r²SCAN predicts that MgGeN2 (space group R-3m, No. 166) (+3% equibiaxial strain in (10-10), other strain components zero) has an avg. NN distance rNN of 2.085 angstrom, a shortest Ge–X distance (X in the first shell) of 2.034 angstrom and a maximum first-shell Ge–neighbour separation r_max of 2.084 angstrom.

GGA-PBEsol gives tetragonal CdCu2GeSe4 (ε_[100] = +1.6%, uniaxial) a cell volume per atom of 22.7 Å3/atom.

HSE06 predicts that Al3Ta2 (space group C2/m, No. 12) has a calculated energy band gap of 0.00 eV.

MEAM (force field) gives Ni5Ti (space group Cmmm, No. 65) (ε_[001] = -1%, uniaxial) (remark: without LO-TO splitting) a top zone-centre optical mode of 346 cm^-1.

G0W0+BSE predicts that RbZn2BO3Cl2 (space group R32) has an Eb^exc of the direct-exciton ground state of 1.106 eV, a photon energy of the first optically allowed exciton resonance of 5.802 eV and a refractive index at λ = 589 nm from the Bethe–Salpeter equation of 1.610.

MACE-MPA-0 (machine-learned potential) predicts that CaB2ZrO6 (space group R-3c, No. 167) has a cell volume per atom of 11.9 Å3/atom.

HSE06 predicts that SrBaSe2O6 (space group R-3, No. 148) (ε_[1-100] = +1.5%, uniaxial) has a calculated energy band gap of 5.65 eV.

GGA-PBEsol gives Ge3Si6C (space group Cm, No. 8) (ε_[001] = -3%, uniaxial) a cell volume per atom of 18.3 Å3/atom.

rVV10 predicts that Ti3S4Te2 (space group P3m1) (on the lattice of Zr3S4Te2) (remark: without LO-TO splitting) has a top zone-centre optical mode of 299 cm^-1.

r²SCAN predicts that In5NAs4 (space group R3m, No. 160) has a calculated energy band gap of 0.00 eV.

r2SCAN+D3(BJ)-ATM+SOC gives BiBa2SbO6 (space group C2/m, No. 12) (uniaxially strained by +3% along [100], zero transverse strain) an energy difference ΔE with respect to the unstrained lattice of 9.185 meV/atom and a tension-positive uniaxial stress of 6.040 GPa.

AM05+SOC predicts that VSrF6 (space group R-3m, No. 166) (lattice fixed to that of BaVF6) has a net magnetic moment μ of 0.12 μB/atom.

r²SCAN gives CdMgSi2Sb2As2 (space group C2, No. 5) a formation enthalpy of -0.16 eV per atom.

r2SCAN+rVV10 predicts that NbScPb2O6 (space group P4/mmm, No. 123) has a formation enthalpy of -2.53 eV per atom.

r²SCAN gives Al2Au2Se3Te (space group C2, No. 5) a cell volume per atom of 25.7 Å3/atom.

GGA-PBEsol predicts that Cd3MgGe8 (space group R-3m, No. 166) has a DOS within ~0.4 eV of EF of 0.310 states/eV per atom, a maximum phonon frequency at Γ (simulation cell) of 251.8 cm^-1 and a formation energy referenced to the R-3m phases of MgGe2 and CdGe2 of 7.857 meV/atom.

r2SCAN+SOC gives PtMo4 (space group R-3m, No. 166) a DOS within ~0.2 eV of EF of 0.765 states/eV per atom.

r²SCAN predicts that ThSi2-type YSi2 (space group I4_1/amd, No. 141) (uniaxially strained by +3% along [100], zero transverse strain) (remark: without LO-TO splitting) has a top zone-centre optical mode of 399 cm^-1.

PET-MAD-S 1.6 (machine-learned potential) predicts that ZrTa2C2Si (space group I4mm, No. 107) has a lowest optical phonon frequency at Γ (imaginary shown as negative) of 66.76 cm^-1.

HISS+SOC predicts that GaRhCaSr (space group R3m, No. 160) has a DOS within ~0.2 eV of EF of 0.598 states/eV per atom and an average vF of 5.173 10⁵ m/s.

GGA-PBEsol predicts that AlGa3P2Sb2 (space group R3m, No. 160) (ε_[11-20] = +1.2%, uniaxial) has a cell volume per atom of 24.5 Å3/atom.

r²SCAN predicts that Ga2Te5 (space group I4/m, No. 87) (ε_[100] = +0.75%, uniaxial) has a cell volume per atom of 33.1 Å3/atom.

HSE06 gives NiFeLaSi2 (space group I-4m2, No. 119) a calculated energy band gap of 0.00 eV.

r²SCAN predicts that WVNbTi (space group F-43m, No. 216) (external pressure of 1.5 GPa) has a cell volume per atom of 15.8 Å3/atom.